We ran r2SCAN on cleavage along a (111) plane decorated with H interstitials in C (Fd-3m) (36.48 H atoms/nm² (2 per primitive in-plane cell), charge-neutral supercell, cleaved between atomic layers 1.54 Å apart) (remark: not checked against measurements; the guests by themselves already part the crystal) and found that its relaxed ΔW_sep per H atom (bulk-to-surface E_seg, negative if embrittling) is -1.69 eV, its relative shift of the relaxed separation work from the pure-crystal value is -99.7 % and its relaxed cleavage energy (sum over both faces) is 0.031 J m-2.